HSE06 on r²SCAN geometries gives In2O3 (Ia-3) with Si on 3.12% of the In sites (9.5×10²⁰ cm⁻³) (periodic array of neutral dopants, site beside 6 O, at the undoped r2SCAN lattice, site symmetry -3, no spin-orbit coupling) (remark: not checked against measurements; another form is close in energy, and other methods may prefer it) a number of free electrons per dopant of 1.